{"compound": "Ag2TaNbO6", "space_group": "P21/c", "method": "at 0 K, the Pockels tensor", "max. clamped EO coefficient rij [pm/V]": 0.00, "highest ratio of constant-strain n³r to relative permittivity along the field [pm/V]": 0.00, "constant-strain EO figure of merit n³r in the most favorable direction [pm/V]": 0.0}
{"compound": "hexagonal F10NaSb3", "space_group": "P63", "method": "at 0 K, r2SCAN", "max. clamped EO coefficient rij [pm/V]": 3.69, "highest ratio of constant-strain n³r to relative permittivity along the field [pm/V]": 2.68, "constant-strain EO figure of merit n³r in the most favorable direction [pm/V]": 13.1}
{"compound": "monoclinic LiNaO3Si", "space_group": "Cc", "method": "at 0 K, r2SCAN", "max. clamped EO coefficient rij [pm/V]": 1.17, "constant-strain EO figure of merit n³r in the most favorable direction [pm/V]": 4.6, "highest ratio of constant-strain n³r to relative permittivity along the field [pm/V]": 0.72}
{"compound": "trigonal AsGaHK", "space_group": "P3m1", "method": "at 0 K, r2SCAN", "max. clamped EO coefficient rij [pm/V]": 2.20, "maximum n³r (clamped) [pm/V]": 48.0, "n³r^S/ε in the optimum orientation (ε ∥ applied field) [pm/V]": 5.03}
{"compound": "hexagonal BaAl(BO3)F2 (BABF)", "space_group": "P63/m", "method": "at 0 K, the Pockels tensor", "max. clamped EO coefficient rij [pm/V]": 0.00, "highest ratio of constant-strain n³r to relative permittivity along the field [pm/V]": 0.00, "constant-strain EO figure of merit n³r in the most favorable direction [pm/V]": 0.0}
{"compound": "K3SbS4", "space_group": "Cmc21", "method": "at 0 K, r2SCAN+rVV10", "max. clamped EO coefficient rij [pm/V]": 4.17, "maximum n³r (clamped) [pm/V]": 30.1, "n³r^S/ε in the optimum orientation (ε ∥ applied field) [pm/V]": 4.23}
{"compound": "rhombohedral CsH6IrPb", "space_group": "R3m", "method": "at 0 K, r2SCAN", "max. clamped EO coefficient rij [pm/V]": 24.15, "constant-strain EO figure of merit n³r in the most favorable direction [pm/V]": 247.5, "highest ratio of constant-strain n³r to relative permittivity along the field [pm/V]": 15.37}
{"compound": "RbKPb2O3", "space_group": "R32", "method": "at 0 K, r2SCAN", "max. clamped EO coefficient rij [pm/V]": 5.26, "constant-strain EO figure of merit n³r in the most favorable direction [pm/V]": 47.9, "highest ratio of constant-strain n³r to relative permittivity along the field [pm/V]": 4.43}